Simulation summary

Compound; Symmetry; Method; Remark; InGaSSe–InGaSTe mixing energy (P6̄m2 endmembers as reference) [meV per atom]
In6Ga6S6TeSe5; P31m; DFT (LDA); doubtful: it includes the strain energy of another functional's geometry; 0.514